{"compound": "YbPdPb(101̄0)", "space_group": "P6̄2m", "system": "thickness t = 20.3 Å", "method": "BEEF-vdW", "remark": "doubtful", "DOS within ~0.2 eV of E_F [states/eV per atom]": 0.500}
{"compound": "BaZn(101̄0)", "space_group": "P6₃/mmc", "system": "thickness t = 12.0 Å", "method": "DFT (PBEsol)", "DOS within ~0.2 eV of E_F [states/eV per atom]": 0.913}
{"compound": "Co₄AgAl₅(1 1 0)", "space_group": "P4/mmm", "system": "thickness t = 4.0 Å", "method": "HISS", "calculated band-gap energy [eV]": 0.0}
{"compound": "Ba3MgO", "space_group": "Pm-3m", "method": "SevenNet-0 (machine-learned potential)", "K_0 [GPa]": 35}
{"compound": "Cs₂VF₄(1 0 0)", "space_group": "I4/mmm", "system": "thickness t = 6.3 Å", "method": "HSE03", "remark": "not the ground state", "electron affinity (EA) [eV]": 1.0}
{"compound": "Ba2Sr8Mg", "space_group": "P4/mmm", "method": "r2SCAN+SOC", "DOS within ~0.4 eV of E_F [states/eV per atom]": 1.435}
{"compound": "Y₃Sc₂Al₃O₁₂ (yttrium scandium aluminium garnet)", "space_group": "Ia3̄d", "system": "neutral Y-on-Sc antisite defect, supercell size: 80 atoms, reference: pure elements", "method": "hybrid DFT (HSE06)", "defect formation enthalpy ΔH_f [eV]": 0.7}
{"compound": "BaCu₃O₄", "space_group": "Cmmm", "system": "Rb-on-Ba substitution, sublattice concentration 1/4", "method": "DFT (r2SCAN)", "substitutional energy [eV]": 3.3}
{"compound": "SrPd₂Ga₅", "space_group": "Immm", "system": "La-on-Sr substitution, sublattice concentration 1/4", "method": "DFT (r2SCAN)", "lattice parameter a [angstrom]": 4.125, "lattice parameter b [angstrom]": 7.198, "unit-cell edge length c [angstrom]": 10.06, "average bond length at the dopant site (12 nearest neighbors) [angstrom]": 3.352, "volume change per atom [%]": -0.559}
{"compound": "In₂PBi", "space_group": "I4̄2d", "system": "As-on-Bi substitution, sublattice concentration 1/8", "method": "hybrid DFT (HSE06)", "remark": "doubtful: it includes the strain energy of another functional's geometry", "substitutional energy [eV]": -0.5}
{"compound": "Ag3Al5", "space_group": "P1", "system": "neutral Al vacancy (site 5 of 5), 32-atom cell, Ag-rich", "method": "DFT (LDA)", "remark": "doubtful: it includes the strain energy of another functional's geometry", "defect formation enthalpy ΔH_f [eV]": 1.0}
{"compound": "HfNi11P", "space_group": "C2/m", "method": "DFT (r2SCAN)", "lattice parameter a [angstrom]": 4.560, "lattice parameter b [angstrom]": 11.35, "unit-cell edge length c [angstrom]": 5.976}
{"compound": "Ag₂HgGeO₂Te₂", "space_group": "C2", "method": "DFT (PBEsol)", "volume per atom [Å3/atom]": 21}
{"compound": "UNi₂In(1 1 0)", "space_group": "Fm3̄m", "system": "thickness t = 4.5 Å", "method": "DFT (PBEsol)", "DOS within ~0.2 eV of E_F [states/eV per atom]": 2.481, "spin polarisation near the Fermi level [%]": 71.76, "highest spin moment of any atom [Bohr magnetons]": 1.794}
{"compound": "Ba₂SnBi₂(1 0 0)", "space_group": "Cmc2₁", "system": "thickness t = 9.4 Å", "method": "DFT (LDA)", "remark": "doubtful: it includes the strain energy of another functional's geometry", "γ_surf [J m⁻²]": 0.6}
{"compound": "Nb7Mo5", "space_group": "Cmmm", "method": "DFT (r2SCAN)", "DOS within ~0.4 eV of E_F [states/eV per atom]": 0.815}
{"compound": "MgHfO₃ (magnesium hafnate)", "space_group": "R3̄", "system": "neutral Hf interstitial, 40-atom simulation cell", "method": "DFT (r2SCAN)", "maximum atomic displacement in the host lattice [angstrom]": 0.568}
{"compound": "RbMnO₂", "space_group": "P1̄", "method": "HLE16", "remark": "not the ground state", "highest spin moment of any atom [Bohr magnetons]": 4.032}
{"compound": "BaGaGe", "space_group": "P63/mmc", "system": "La substituting for Ba (site 2 of 2), 1 in 12", "method": "DFT (r2SCAN)", "substitutional energy [eV]": -0.4}
{"compound": "HfRuGe", "space_group": "Cc", "system": "Sn-on-Ge substitution (next to 3 Hf and 6 Ru), sublattice concentration 1/12", "method": "hybrid DFT (HSE06)", "substitutional energy [eV]": 1.1}
{"compound": "BaCaY₄O₈", "space_group": "F4̄3m", "method": "WC", "K_0 [GPa]": 116}
{"compound": "TaWSi", "space_group": "Ima2", "method": "DFT (r2SCAN)", "heat of formation [eV/atom]": -0.4}
{"compound": "Pd₃NiSe₄", "space_group": "P4₂/m", "system": "Cr-on-Pd substitution (site 1 of 2), sublattice concentration 1/12", "method": "hybrid DFT (HSE06)", "remark": "doubtful: it includes the strain energy of another functional's geometry", "substitutional energy [eV]": -0.4}
{"compound": "SnGe₃S₂Te₂", "space_group": "Pm", "system": "P-on-S substitution (5-fold site), sublattice concentration 1/8", "method": "r2SCAN+SOC", "remark": "doubtful: it includes the strain energy of another functional's geometry", "substitutional energy [eV]": 1.1}